Computed values

non-crystalline Si3N4 with 4.3 surface NH2 and 4.3 surface NH per square nanometer, reaction N-H* + Hf(MeCp)2Me(OMe) → N-Hf(MeCp)2(OMe)* + CH4 (Hf(MeCp)2Me(OMe) = methoxo(methyl)bis(methylcyclopentadienyl)hafnium) at a full inhibitor layer of butanal (bound by butanal → C4H8O*; 0.9 per nm²), 1.16 nm² supercell, gas pressure 10 Pa by transition-state theory on rev-vdW-DF2//r2SCAN+rVV10 (remark: not checked against measurements; its edge-sharing tetrahedra may be unusually reactive; one patch of a glass that a learned potential made; the slab has a lower form; with estimated vibrations) -> log10 of the net rate per site in s⁻¹, ignoring competing reactions (150 °C) -5.2, log10 of the net rate per site in s⁻¹, ignoring competing reactions (250 °C) -5.0, log10 of the net rate per site in s⁻¹, ignoring competing reactions (350 °C) -4.8
OH-terminated amorphous SiO2 (4.1 OH nm⁻²), reaction [C2H3O2]* + AlMe3 → Me* + [C2H3O2]AlMe2 (AlMe3 = trimethylaluminium) at a full inhibitor layer of acetic acid (bound by AcOH + OH* → C2H3O2* + H2O; 3.4 per nm²), less one molecule per cell,, 1.45 nm² supercell, gas pressure 10 Pa by transition-state theory on r2SCAN+rVV10 (remark: not checked against measurements; from a constrained structure, not a true saddle; one patch of a glass that a learned potential made; the slab has a lower form; with estimated vibrations) -> log10 of the net rate per site in s⁻¹, ignoring competing reactions (150 °C) -1.7, log10 of the net rate per site in s⁻¹, ignoring competing reactions (250 °C) -1.5, log10 of the net rate per site in s⁻¹, ignoring competing reactions (350 °C) -1.5
pristine Cu(111), reaction C5HF6O2* + H2O → Hhfac + OH* at a full inhibitor layer of hexafluoroacetylacetone (enol) (bound by Hhfac → C5HO2F6* + ½ H2; 2.7 per nm²), 1.48 nm² supercell, gas pressure 10 Pa by transition-state theory on rev-vdW-DF2//r2SCAN+rVV10 (remark: r2SCAN+rVV10 missed its lab check on layers' densities and losses; includes a rearrangement of the surface) -> log10 of the net rate per site in s⁻¹, ignoring competing reactions (150 °C) -6.5, log10 of the net rate per site in s⁻¹, ignoring competing reactions (250 °C) -5.3, log10 of the net rate per site in s⁻¹, ignoring competing reactions (350 °C) -4.5, log10 of the net rate per site in s⁻¹, ignoring competing reactions (450 °C) -3.8
pristine Mo(110), reaction [O]* + MoO2Cl2 → Cl* + [O]MoO2Cl* at a full inhibitor layer of CF3COOH (bound by CF3COOH → C2OF3* + O* + ½ H2; 3.9 per nm²), 1.54 nm² supercell, gas pressure 10 Pa by transition-state theory on r2SCAN+rVV10 (remark: not checked against measurements; the product can fall back, so it assumes a further step that takes 1 s; with estimated vibrations) -> log10 of the net rate per site in s⁻¹, ignoring competing reactions (250 °C) -12.0, log10 of the net rate per site in s⁻¹, ignoring competing reactions (400 °C) -9.9, log10 of the net rate per site in s⁻¹, ignoring competing reactions (550 °C) -10.5
bare TiN(100), reaction Ru(chd)(CO)3 → Ru(chd)(CO)2* + CO* (Ru(chd)(CO)3 = tricarbonyl(1,3-cyclohexadiene)ruthenium) at a full inhibitor layer of butanethiol (bound by BuSH → C4H9S* + ½ H2; 5.6 per nm²), 1.78 nm² cell, gas at 10 Pa by transition-state theory on r2SCAN+rVV10 (remark: not checked against measurements; from a constrained structure, not a true saddle; its electronic state is in doubt; the final products' energy is unknown; the reference layer relaxed to a lower form; with estimated vibrations) -> log10 of the net rate per site in s⁻¹, ignoring competing reactions (150 °C) -79.2, log10 of the net rate per site in s⁻¹, ignoring competing reactions (250 °C) -64.6, log10 of the net rate per site in s⁻¹, ignoring competing reactions (350 °C) -54.7
pristine Ru(0001), reaction Ru(cymene)(chd) → C16H21Ru* + H* (by C-H scission; Ru(cymene)(chd) = (1,3-cyclohexadiene)(p-cymene)ruthenium), 1.01 nm² supercell, gas pressure 10 Pa by transition-state theory on r2SCAN+rVV10 (remark: this method missed its lab check on sticking probabilities; a higher saddle may lie on the way; assumes that the H is carried off; crowded by its periodic images; the adsorbed molecule has a nearly broken bond; with estimated vibrations) -> log10 of the net rate per site in s⁻¹, ignoring competing reactions (150 °C) 2.4, log10 of the net rate per site in s⁻¹, ignoring competing reactions (250 °C) 3.9, log10 of the net rate per site in s⁻¹, ignoring competing reactions (350 °C) 4.1, log10 of the net rate per site in s⁻¹, ignoring competing reactions (450 °C) 4.0
amorphous WO3 slab with a surface OH density of 4.1 per nm², modeling the native oxide on tungsten, reaction [C5H13O2Si]* + Ru(tmm)(CO)3 → [C5H13O2Si]Ru(tmm)(CO)2* + CO (Ru(tmm)(CO)3 = tricarbonyl(trimethylenemethane)ruthenium) at a full inhibitor layer of trimethoxy(propyl)silane (bound by Si(nPr)(OMe)3 + H* → SiC5H13O2* + CH4O; 2.0 per nm²), 1.46 nm² supercell, gas pressure 10 Pa by transition-state theory on optB88-vdW//r2SCAN+rVV10 (remark: not checked against measurements; an unconfirmed saddle; one patch of a glass that a learned potential made; with estimated vibrations) -> log10 of the net rate per site in s⁻¹, ignoring competing reactions (150 °C) -15.2, log10 of the net rate per site in s⁻¹, ignoring competing reactions (250 °C) -12.4, log10 of the net rate per site in s⁻¹, ignoring competing reactions (350 °C) -10.5
amorphous Al2O3 with 7.2 OH per nm², reaction O-H* + Ru(tmm)(CO)3 → O-Ru(CO)3(tmm·H)* (Ru(tmm)(CO)3 = tricarbonyl(trimethylenemethane)ruthenium) at a full inhibitor layer of aniline (bound by aniline + OH* → C6H6N* + H2O; 4.5 per nm²), 1.11 nm² cell, gas at 10 Pa by transition-state theory on r2SCAN+rVV10 (remark: not checked against measurements; from a constrained structure, not a true saddle; one patch of a glass that a learned potential made; the final products' energy is unknown; the slab has a lower form; with estimated vibrations) -> log10 of the net rate per site in s⁻¹, ignoring competing reactions (150 °C) -96.5, log10 of the net rate per site in s⁻¹, ignoring competing reactions (250 °C) -78.4, log10 of the net rate per site in s⁻¹, ignoring competing reactions (350 °C) -66.1